Simulation summary

Formula, Space group, Case, Theory, Remark, me* [m₀]
orthorhombic UO2(OH)2·H2O, #30, -, r2SCAN+rVV10, or more, 50.00
monoclinic NaCr5Se8, #12, -, r2SCAN meta-GGA, -, 0.88
CsCuZn2Se3, Ama2, -, r2SCAN meta-GGA, -, 0.13
defect chalcopyrite ZnGa2S4, I-4, -, r2SCAN meta-GGA, -, 0.26
alpha-sodium antimony disulfide, -, carriers: both, HSE06 with spin-orbit coupling where it matters, -, 0.58